Calculated properties

formula & symmetry & functional & remark & formation energy [eV per atom] \\
\hline
BeMg$_3$S$_2$Se$_2$ & #160 & PBEsol & - & -1.1 \\
VPt & #221 & WC & - & -0.2 \\
LuFeC$_2$ & #129 & r2SCAN & doubtful & -0.3 \\
KBa$_2$O$_6$I & #148 & GAM & - & -1.6 \\
ordered Cd$_{0.8}$Zn$_{0.2}$S$_{0.2}$Te$_{0.8}$ & #8 & PBEsol & - & -0.4 \\
Sn$_4$Si$_7$C & #6 & r2SCAN & - & 0.3 \\
Sc5S6 & C2/m & LDA & doubtful: it includes the strain energy of another functional's geometry & -2.2 \\
BAl$_3$P$_3$As & #156 & MACE-MPA-0 (machine-learned potential) & - & -0.3 \\